Calculated properties

Compound & System & Functional & Remark & Result \\
\hline
As vacancy with extra H near the Ga-terminated GaAs(001)/Al2O3 interface & d = 1.7 Å into GaAs, measured from interface 1 (Al2O3 on the upper, cation-terminated (001) face of GaAs) & HSE06 & one site in one model; the passivant doesn't stay bonded at the defect; includes a wider rearrangement of the stack; its depth differs with its charge; this method missed its lab check & trap energy ET − EV for the +2/0 transition, with respect to the GaAs valence band 0.35 eV \\
oxygen vacancy (V_O) in the vicinity of the HfO2/GaAs(110) interface & distance into GaAs from interface 1 of 0.0 Å, interface 1 being the upper (110) face of GaAs against HfO2, neighbours 1 Ga + 1 Hf & r2SCAN & one site in one model; one charge is only metastable; the same calculation in HSE06 missed its lab check & trap energy ET − EV for the +2/+1 transition, with respect to the GaAs valence band -0.22 eV; trap energy ET − EV for the +2/0 transition, with respect to the GaAs valence band -0.27 eV; trap energy ET − EV for the +1/0 transition, with respect to the GaAs valence band -0.31 eV; trap energy ET − EV for the 0/-1 transition, with respect to the GaAs valence band 0.95 eV; trap energy ET − EV for the 0/-2 transition, with respect to the GaAs valence band 0.98 eV; trap energy ET − EV for the -1/-2 transition, with respect to the GaAs valence band 1.01 eV \\